First-principles data

- HgZn₂S₃ (space group No. 4): vdW-DF3-opt1 (remark: doubtful: it includes the strain energy of another functional's geometry) energy of formation -0.64 eV per atom
- MnSeO₄ (space group No. 63): r2SCAN meta-GGA energy of formation -1.22 eV per atom
- Ni₂CuAl₂ (space group No. 156): SevenNet-l3i5 (machine-learned potential) energy of formation -0.40 eV per atom
- ordered ZnS₀.₆Se₀.₄ (space group No. 44): r2SCAN meta-GGA energy of formation -0.92 eV per atom
- CrAu₈Ag₂ (space group No. 2): HSE06 hybrid DFT (remark: not the ground state; doubtful: it includes the strain energy of another functional's geometry) energy of formation -0.06 eV per atom
- InAl3P4 (space group Cm): r2SCAN+D4 energy of formation -0.62 eV per atom
- SnAsSe₃ (space group No. 160), 2D slab, 1-layer: N12 (remark: doubtful: it includes the strain energy of another functional's geometry) energy of formation -0.18 eV per atom
- HfAuAl (space group No. 189): r2SCAN+D3(BJ)-ATM energy of formation -0.63 eV per atom
- AgAlSiTe₄ (space group No. 82): DFT-LDA (remark: doubtful: it includes the strain energy of another functional's geometry) energy of formation -0.16 eV per atom
- LaRu₂Sb₂ (space group No. 139): r2SCAN meta-GGA energy of formation -0.60 eV per atom
- SrNiAgGe (space group No. 129): DFT (PBEsol) energy of formation -0.34 eV per atom
- ordered SrAl₀.₇₅In₀.₂₅ (space group No. 6): PET-OMat-S (machine-learned potential) energy of formation -0.20 eV per atom
- BaSrCaRuO₆ (space group No. 216): r2SCAN meta-GGA (remark: not the ground state) energy of formation -2.40 eV per atom
- SrCa₃Hf₄Sb₈ (space group No. 166): DFT (PBEsol) energy of formation -0.74 eV per atom
- GaAl4AsSb4 (space group Imm2): DFT (PBEsol) energy of formation -0.16 eV per atom
- IrCoGeO₆ (space group No. 162): DFT (PBEsol) energy of formation -1.07 eV per atom
- MgHgCd₆S₄Se₄ (space group No. 6): r2SCAN meta-GGA energy of formation -0.79 eV per atom
- Zr₂Pd₂Cu₂GaAl (space group No. 115): HSE06 hybrid DFT energy of formation -0.68 eV per atom
- Ac4Cd4AsP3O4 (space group I4mm): DFT (PBEsol) energy of formation -1.83 eV per atom
- Sc₂Te₃ (space group No. 148): HSE06 hybrid DFT energy of formation -1.47 eV per atom
- ScRu₂P₂ (space group No. 139): PET-OMat-S (machine-learned potential) energy of formation -0.95 eV per atom
- Fe2P-type Pt₂Ge (space group No. 189): r2SCAN+SOC energy of formation -0.30 eV per atom
- PbSi₄ (space group No. 44): r2SCAN meta-GGA energy of formation 0.22 eV per atom
- CdHgZnS₃ (space group No. 5): PET-OMAD-S+D3(BJ) (machine-learned potential) energy of formation -0.52 eV per atom